Computed values

LDA predicts that a sheet of In₂O (double layer, interlayer rotation 180°, In–In eclipsed across the interface) has a work function Φ of 4.31 eV.